Cu2P7 (space group C2/m) by r2SCAN → averaged Cu self-IFC 96 N/m, averaged P self-IFC 214 N/m
ZnV3O8 (space group Iba2) by r2SCAN+U → averaged Zn self-IFC 131 N/m, averaged V self-IFC 622 N/m, averaged O self-IFC 253 N/m
SrTiSi2O7 (space group Cmcm) by r2SCAN → averaged Sr self-IFC 88 N/m, averaged Ti self-IFC 509 N/m, averaged Si self-IFC 774 N/m, averaged O self-IFC 326 N/m
Zr2TiNi4Sb4 (space group I-42m) by r2SCAN → averaged Zr self-IFC 209 N/m, averaged Ti self-IFC 144 N/m, averaged Ni self-IFC 144 N/m, averaged Sb self-IFC 172 N/m
Ba2CdBr6 (space group P2_1/c) by r2SCAN+rVV10 → averaged Ba self-IFC 60 N/m, averaged Cd self-IFC 80 N/m, averaged Br self-IFC 49 N/m
L12 Pt3Ag (space group Pm-3m) by r2SCAN → averaged Pt self-IFC 154 N/m, averaged Ag self-IFC 168 N/m
BaP10 (space group Cmc21) by r2SCAN → averaged Ba self-IFC 39 N/m, averaged P self-IFC 188 N/m
low-temperature CrI3 by r2SCAN+U+rVV10 → averaged Cr self-IFC 142 N/m, averaged I self-IFC 72 N/m
orthorhombic InVO4 by r2SCAN → averaged In self-IFC 247 N/m, averaged V self-IFC 798 N/m, averaged O self-IFC 250 N/m
Co5AlO8 (space group R-3m) by r2SCAN+U → averaged Co self-IFC 389 N/m, averaged Al self-IFC 321 N/m, averaged O self-IFC 281 N/m
Bi2MnTiO6 (space group R3) by r2SCAN+U → averaged Bi self-IFC 178 N/m, averaged Mn self-IFC 147 N/m, averaged Ti self-IFC 333 N/m, averaged O self-IFC 152 N/m
InAl2N3 (space group Cmc2_1) by r2SCAN → averaged In self-IFC 249 N/m, averaged Al self-IFC 340 N/m, averaged N self-IFC 303 N/m